Ga atom inserted into amorphous Ga2O3, charge state +3, averaged over cells by DD-PBE0 on r²SCAN geometries (remark: not checked against measurements; a learned potential made the glass; a lower path may be missing) -> E_m for migration 10 Å away from the lowest-energy site 3.24 eV
an extra W atom in amorphous GeSe, charge +1, mean over cells by PBEsol on r²SCAN geometries (remark: not checked against measurements; a learned potential made the glass; a saddle is unconfirmed; a lower path may be missing) -> E_m for migration 10 Å away from the lowest-energy site 3.82 eV
an extra Mo atom in amorphous As2Se3, charge 0, mean over cells by r²SCAN+rVV10 on r²SCAN geometries (remark: not checked against measurements; a learned potential made the glass; a saddle is unconfirmed; a lower path may be missing; the guest binds to a flaw of the glass in some cells; the glass settles at the lowest site, which raises the barrier) -> E_m for migration 10 Å away from the lowest-energy site 2.41 eV
an extra Rh atom in amorphous Hf2Si2O5N2, charge 0, mean over cells by PBEsol on r²SCAN geometries (remark: not checked against measurements; a learned potential made the glass) -> E_m for migration 10 Å away from the lowest-energy site 2.11 eV
low-density amorphous SiO2 with a single Rh interstitial, charge state +1, averaged over cells by DD-PBE0 on r²SCAN geometries (remark: not checked against measurements; the glass is a bond-switching model) -> E_m for migration 10 Å away from the lowest-energy site 0.52 eV
Ir atom inserted into amorphous Sc2O3, charge state +1, averaged over cells by r²SCAN+rVV10 on r²SCAN geometries (remark: not checked against measurements; a learned potential made the glass; a saddle is unconfirmed; a lower path may be missing) -> E_m for migration 10 Å away from the lowest-energy site 3.62 eV
an extra Na atom in amorphous HfSiO4, charge +1, mean over cells by PBEsol on r²SCAN geometries (remark: not checked against measurements; a learned potential made the glass; a lower path may be missing) -> E_m for migration 10 Å away from the lowest-energy site 1.46 eV
Co atom inserted into amorphous Al3O3N, charge state +1, averaged over cells by DD-PBE0 on r²SCAN geometries (remark: not checked against measurements; a learned potential made the glass; a lower path may be missing) -> E_m for migration 10 Å away from the lowest-energy site 2.25 eV